Simulation summary

a fit to the RPA's screening (on r2SCAN's bands) run on trigonal Zn3In2S6 (P3m1) finished: range-separation parameter μ = 1.24 Å⁻¹
a fit to the RPA's screening (on r2SCAN's bands) run on monoclinic lithium metaphosphate (C2/c) finished: range-separation parameter μ = 1.44 Å⁻¹
a fit to the RPA's screening (on r2SCAN's bands) run on tetragonal Li2BaGeSe4 (I-42m) finished: range-separation parameter μ = 1.18 Å⁻¹
a fit to the RPA's screening (on r2SCAN's bands) run on orthorhombic LuBiO3 (Pna21) finished: range-separation parameter μ = 1.37 Å⁻¹
a fit to the RPA's screening (on r2SCAN's bands) run on monoclinic Ca3C3Cl2 (C2/m) finished: range-separation parameter μ = 1.30 Å⁻¹
a fit to the RPA's screening (on r2SCAN's bands) run on cubic barium tin oxide finished: range-separation parameter μ = 1.45 Å⁻¹
a fit to the RPA's screening (on r2SCAN's bands) run on chalcopyrite zinc silicon phosphide (I-42d) finished: range-separation parameter μ = 1.27 Å⁻¹
a fit to the RPA's screening (on r2SCAN's bands) run on hexagonal lithium tetrahydroborate (P63mc) finished: range-separation parameter μ = 1.19 Å⁻¹
a fit to the RPA's screening (on r2SCAN's bands) run on orthorhombic thallium lead trichloride (Cmcm) finished: range-separation parameter μ = 1.19 Å⁻¹
a fit to the RPA's screening (on r2SCAN's bands) run on tetragonal RaAl2Se4 (I422) finished: range-separation parameter μ = 1.18 Å⁻¹
a fit to the RPA's screening (on r2SCAN's bands) run on tetragonal Na2Tl2SI2 (I4/mmm) finished: range-separation parameter μ = 1.09 Å⁻¹
a fit to the RPA's screening (on r2SCAN's bands) run on Tl3InCl6 (Fm-3m) finished: range-separation parameter μ = 1.16 Å⁻¹